Calculated properties

compound, case, method, remark, overall kinetic barrier for reaction and desorption (largest cumulative climb between any state and a later one) [eV]
"hydroxylated (101) surface of α-cristobalite SiO₂, 4.9 OH nm⁻², all single silanols", "reaction O-H* + Co(MeCp)2 → O-Co(MeCp)* + MeCpH (first ligand exchange), slab model with a 1.63 nm² lateral cell", rev-vdW-DF2//r2SCAN+rVV10, r2SCAN+rVV10 missed its lab check on barriers; a spin crossing wasn't calculated; its electronic state is in doubt, 2.15